DFT results

| crystal | system | theory | remark | XPS chemical shift of Zr 3d5/2 from the substrate component [eV] |
|---|---|---|---|---|
| pristine (-111) facet of m-ZrO2 | surface Zr atom (bonded to 6 O, and to O of the adsorbate; 1.4 Å below the adsorbate-free surface's top heavy atom; one of 3 alike) beside intact adsorbed dicobalt hexacarbonyl tert-butylacetylene, coverage = 0.75/nm2 | HSE06 ΔSCF on r²SCAN+rVV10 geometries | its lab check passed, but had no case like this; at best metastable, as a reacted form is lower; less sure, as electrons probably drifted into a level that the hole pulls down; less sure for a transition metal in a compound | 0.07 |